First-principles data

[M06-SX] SrIr2O6 [P-31m], +5.4% shear strain between [11-20] and [1-100]: maximum site-projected spin moment = 0.001 μB